Simulation summary

Task: estimate the LDA result for a (001) slab of CoPTe [P2_13, no. 198] (11.5 Å film) (remark: doubtful: it includes the strain energy of another functional's geometry).
Answer: surface energy γ 1.2 J/m2

Q: What does HSE06 give for the (11-20) surface of BaSrRhGe [R3m] (8.6 Å film) (remark: doubtful: it includes the strain energy of another functional's geometry)?
A: The surface energy γ is 0.5 J/m2.

Q: What does PBEsol give for a (10-10) slab of Zr3O [R-3c, no. 167] (6.5 Å film)?
A: The surface energy γ is 2.0 J/m2.

Q: What does r2SCAN give for a (100) slab of MnBaAs2O8 [C2/m, no. 12] (12.1 Å film) (remark: not the ground state)?
A: The surface energy γ is 1.4 J/m2.